According to r2SCAN shifted to the HSE06 gap, YCuOTe in P4/nmm, No. 129 has a computed onset above band gap of 0.63 eV, an onset of direct absorption at 10 per μm of 3.04 eV, a direct absorption at 589 nm of 0.00 per μm and an efficiency of an ideal solar cell 0.5 μm thick by direct absorption of 5.7 %.

At the r2SCAN+rVV10 shifted to the HSE06 gap level, C17H15BrO3 in P-1, No. 2 shows a computed onset above band gap of 0.02 eV, an onset of direct absorption at 10 per μm of 2.57 eV, a direct absorption at 589 nm of 0.00 per μm and an efficiency of an ideal solar cell 0.5 μm thick by direct absorption of 9.0 %.